Compound; Space group; System; Theory; Remark; Result
Ta4AlC3(0001); P6_3/mmc; -; r²SCAN; -; surface energy 2.38 J/m2
LiBaAl3N4; I4_1/a; -; r²SCAN; -; volume 12.1 Å³/atom
chalcopyrite AgAlS2; I-42d; -; HSE; -; "complexity factor of the holes in HSE06 5.2; hole mass in HSE06, in the lightest direction 1.72 mₑ; hole mass in HSE06, in the heaviest direction 2.83 mₑ; least vertical distance from the holes' band to the next, near its edge, in HSE06 0.25 eV; assured complexity factor of the holes in HSE06 1.2; assured density-of-states mass of the holes in HSE06 2.21 mₑ"
Ni3CuN(111); Pm-3m; -; r²SCAN; -; work function 5.35 eV
Tl2Ca2HfTa2O10; P2_1/c; -; r²SCAN; -; formation energy -2.95 eV/atom
AgCdZnTe3(0001); P-3m1; -; r2SCAN+rVV10; -; surface energy 0.22 J/m2
TaGaSi(110); Fdd2; -; r²SCAN; -; surface energy 1.95 J/m2
SnGe2; P-3m1; -; r²SCAN; -; net magnetic moment 0.00 μB/atom
LaIr2O6; P-31m; -; r²SCAN; -; "largest atomic moment 0.63 μB; magnetisation 0.00 T; lead of parallel spins over the best other order -7 meV per magnetic atom"
Hf3Ti; P6_3/mmc; -; r²SCAN; -; "density 11.51 g/cm³; energy above competing phases 32 meV/atom; cohesive energy 5.96 eV/atom; states at Fermi level 0.70 per eV per atom"
MgHf7C4N4; R3m; -; LDA; -; formation energy -1.46 eV/atom
Ti6O7; R-3; -; r²SCAN; the magnetic order is undecided; "largest atomic moment 0.34 μB; magnetisation 0.00 T; size of the spin polarisation at Fermi level 0.00 %; lead of parallel spins over the best other order -3 meV per magnetic atom"
SrRh2O4; Pnma; (100) surface; r²SCAN; -; ionization energy 1.52 eV
YAlO3; Pnma; -; r²SCAN; without LO-TO splitting; highest zone-center phonon frequency 735 cm-1
Mn5Ga3Ge2; Cmcm; -; r²SCAN; -; "shear modulus 51 GPa; Young's modulus 120 GPa"
Ba16AcSn15O47F; P1; -; B3LYP; -; formation energy -2.33 eV/atom
CaHfTeO6; Pna2_1; -; r²SCAN; -; net magnetic moment 0.00 μB/atom
Re2TcI9; P2_1/m; -; r2SCAN+rVV10; -; formation energy -0.10 eV/atom
Ni3InSnS2; R-3m; -; r²SCAN; the magnetic order is undecided; net magnetic moment 0.04 μB/atom
AgAl4O7; C2/m; -; GGA-PBEsol; -; "shear modulus 76 GPa; Young's modulus 196 GPa"
RuZn3; I4/mmm; -; r²SCAN; -; net magnetic moment 0.12 μB/atom
zinc aluminum sulfide; P-3m1; -; r2SCAN+D4; -; formation energy -1.10 eV/atom
MgZr4Ni4Cu2Pb4Sn; I-4; -; r2SCAN+rVV10; -; "density 9.37 g/cm³; cohesive energy 4.69 eV/atom"
Ba3LaH9; P3m1; -; r²SCAN; -; bulk modulus 34 GPa